Simulation summary

Task: estimate the HSE06 result for hexagonal AlHPRb (space group P6₃mc, No. 186) (+3% biaxial strain in (0001), no Poisson relaxation).
Answer: computed minimum direct energy gap 3.249 eV, strain energy 14.31 meV atom⁻¹ and average in-plane stress (tensile positive) 3.292 GPa